Simulation summary

Task: estimate the r²SCAN+rVV10 result for a top Zr atom (originally bonded to 6 F) carrying 2 OH (the surface has 2 F fewer) on (100) face of β-ZrF<sub>4</sub> (1.54 nm² supercell).
Answer: Zr Bader charge 2.82 e, summed ligand Bader charge -1.22 e, Δz(Zr), outward positive 0.02 Å, minimum Zr-surface bond length 2.05 Å and number of surface bonds retained by the Zr atom 4

Task: estimate the r²SCAN+rVV10 result for a top Zr atom (originally bonded to 6 F; already out on the surface, 6.4 Å from its lattice site) carrying 4 acac (the surface has 4 F fewer) on fluorinated monoclinic ZrO2(-111), with 18.0 F per nm² (in a rebuilt form of the surface, 1.33 nm² cell) (remark: a state may be metastable; crowded by its periodic images; the surface has many rebuilt forms, and lower ones may exist; the surface is metastable, as it has a lower form).
Answer: Zr Bader charge 2.81 e, summed ligand Bader charge -2.45 e, Δz(Zr), outward positive 0.00 Å, minimum Zr-surface bond length 2.15 Å and number of surface bonds retained by the Zr atom 2

Q: What does DFT (r2SCAN) give for a Zr substitutional on Mg (ZrMg) in ordered Mg<sub>0.25</sub>Zn<sub>0.75</sub>Se (space group P-43m) (ordered alloy)?
A: The Bader charge of the Zr atom in charge state +2 is 2.02 e, the Bader charge of the Zr atom in charge state +1 is 1.75 e and the Bader charge of the Zr atom in charge state 0 is 1.41 e.